First-principles data

| compound | system | method | remark | result |
|---|---|---|---|---|
| vacuum-separated HfO2 (100) slab containing 8 cation planes and constructed from the cubic structure (space group Fm-3m) | bare, held to its symmetry | r²SCAN+rVV10 | not checked against measurements; keeps its phase only while its symmetry is held | eff. coordination no., cation layer 1 from the surface, avg. of both faces 5.3; eff. coordination no., cation layer 2 from the surface, avg. of both faces 7.8; eff. coordination no., cation layer 3 from the surface, avg. of both faces 7.9; eff. coordination no., cation layer 4 from the surface, avg. of both faces 8.0 |
| unsupported (111) nanosheet comprising 2 cationic layers of orthorhombic Pca21-Hf0.5Zr0.5O2 | polar axis c, Hf and Zr in alternate planes, with 4 H2O taken up on each face per 45 Å² cell | r²SCAN+rVV10 | not checked against measurements | effective coordination number CN_eff for cation plane 1, starting from the surface with positive polarization charge 6.4; effective coordination number CN_eff for cation plane 2, starting from the surface with positive polarization charge 6.5 |
| a free-standing (100) film of 8 cation layers cut from tetragonal (P42/nmc) ZrO2 | indexed on a 3.6 × 3.6 × 5.2 Å cell, with 3 × (O replaced by NH) on each face per 37 Å² cell | r²SCAN+rVV10 | not checked against measurements; it may have no barrier to the lower form; sensitive to the arrangement of H; only metastable | ECN of cation layer 1 from the higher-vacuum-level face 5.6; ECN of cation layer 2 from the higher-vacuum-level face 6.3; ECN of cation layer 3 from the higher-vacuum-level face 7.0; ECN of cation layer 4 from the higher-vacuum-level face 7.0; ECN of cation layer 5 from the higher-vacuum-level face 6.8; ECN of cation layer 6 from the higher-vacuum-level face 7.2 |